With r2SCAN ΔSCF on r2SCAN+rVV10 geometries, we obtain for a surface Ge atom (bonded to 3 Ge, and to Mo of the adsorbate; 0.5 Å below the adsorbate-free surface's top heavy atom) beside the adsorbed product of the step MoO2Cl2 → MoO2Cl* + Cl* on unpassivated germanium (100) in the p(2×2) tilted-dimer structure (adsorbed at a surface density of 0.78 × 10¹⁴ per cm²) (remark: its lab check passed, but had no case like this; a 3p hole stands in for the 3d one; the product may have lower forms) a Ge 3d5/2 BE (vs. E$_{vac}$ of the adsorbate-free surface, one-point calibration to experiment) of 33.80 eV, a binding energy offset of the germanium 3d5/2 photoemission peak from the substrate's own peak of 0.00 eV, a Ge 3d5/2 CLS in the initial-state approximation, relative to the substrate peak of 0.09 eV and a final-state (screening) contribution to the Ge 3d5/2 binding energy shift from the substrate line of -0.09 eV.